Simulation summary

## Li2TaNbO6 (space group R3)
BLYP results
remark: doubtful: it includes the strain energy of another functional's geometry
mixing energy relative to LiTaO<sub>3</sub> and LiNbO<sub>3</sub> in the R3c structure: 2.363 meV atom⁻¹